gaseous Y(allyl)3, name: tris(allyl)yttrium | ωB97X-D3(BJ) | shortest Y–C bond length (central atom to ligand) 2.487 Å | longest center-to-ligand Y–C distance 2.594 Å | allyl-Y-allyl angle 118 degrees